First-principles data

When Rh3Ni (I4/mmm) is calculated with PET-OMat-S (machine-learned potential), the lowest optical phonon at the zone centre (negative if imaginary) is 167.2 cm⁻¹.

When MgAl2GeN4 (I-42m) is calculated with DFT-PBEsol, the lowest optical phonon at the zone centre (negative if imaginary) is 279.4 cm⁻¹.

When WPd5Cu4 (P4/mmm) is calculated with DFT-PBEsol, the lowest optical phonon at the zone centre (negative if imaginary) is 55.15 cm⁻¹.

We ran SevenNet-l3i5 (machine-learned potential) on HfZr2Ti2N5 (I4mm) and found that its lowest optical phonon at the zone centre (negative if imaginary) is 90.68 cm⁻¹.